Calculations on a self-localized electron in Ba2MgSi2O7 in No. 113 with r2SCAN (remark: no self-trapped carrier was found) yield a trapping energy of 0.00 eV.

Calculations on a self-trapped electron in Sn2TeSe6 in C2/m with r2SCAN+rVV10 (remark: no self-trapped carrier was found) yield a trapping energy of 0.00 eV.

With r2SCAN, we obtain for a self-localized electron in orthorhombic CdP2 (remark: no self-trapped carrier was found) a trapping energy of 0.00 eV.

Calculations on a self-localized hole in stannite-type Cu2HgSiTe4 with r2SCAN+rVV10 (remark: no self-trapped carrier was found) yield a trapping energy of 0.00 eV.

With r2SCAN, we obtain for a self-localized hole in cubic Y2O3 a trapping energy of 0.51 eV, an energy level above the valence band maximum of 1.51 eV and a structural distortion energy ΔE_dist of 1.00 eV.

With r2SCAN, we obtain for a self-localized electron in BaTiF6 in No. 166 a trapping energy of 1.36 eV, an energy level below the conduction band minimum of 2.82 eV, a structural distortion energy ΔE_dist of 1.46 eV and a hopping energy barrier E_hop of 0.46 eV.

Calculations on a self-localized electron in SrC2O2N2 in No. 161 with r2SCAN yield a trapping energy of 0.60 eV, an energy level below the conduction band minimum of 1.90 eV and a structural distortion energy ΔE_dist of 1.30 eV.

With r2SCAN+rVV10, we obtain for a self-localized electron in Ga2Te5 in No. 36 (remark: no self-trapped carrier was found) a trapping energy of 0.00 eV.

Calculations on a self-localized electron in ordered Sr0.75Ca0.25O in No. 65 with r2SCAN (remark: no self-trapped carrier was found) yield a trapping energy of 0.00 eV.

With r2SCAN, we obtain for a self-trapped electron in Cu2B2SeS3 in C2 (remark: no self-trapped carrier was found) a trapping energy of 0.00 eV.

Calculations on a self-localized electron in wolframite-type GaTaO4 with r2SCAN yield a trapping energy of 0.27 eV, an energy level below the conduction band minimum of 1.30 eV, a structural distortion energy ΔE_dist of 1.03 eV and a hopping energy barrier E_hop of 0.11 eV.

With r2SCAN+rVV10, we obtain for a self-localized hole in Bi6TeO12 in No. 148 a trapping energy of 0.26 eV, an energy level above the valence band maximum of 0.89 eV and a structural distortion energy ΔE_dist of 0.63 eV.

Calculations on a self-trapped hole in BiI3 in P-31m with r2SCAN+rVV10 yield a trapping energy of 0.34 eV, an energy level above the valence band maximum of 1.10 eV and a structural distortion energy ΔE_dist of 0.76 eV.

Calculations on a self-localized hole in Y2(CN2)3 in No. 12 with r2SCAN yield a trapping energy of 0.38 eV, an energy level above the valence band maximum of 0.97 eV and a structural distortion energy ΔE_dist of 0.59 eV.

With r2SCAN, we obtain for a self-localized electron in Si2(CN2)N2 in No. 41 a trapping energy of 1.38 eV, an energy level below the conduction band minimum of 3.49 eV, a structural distortion energy ΔE_dist of 2.11 eV and a hopping energy barrier E_hop of 1.04 eV.

With r2SCAN, we obtain for a self-localized hole in Sn3O4 in No. 135 a trapping energy of 0.09 eV, an energy level above the valence band maximum of 0.60 eV and a structural distortion energy ΔE_dist of 0.51 eV.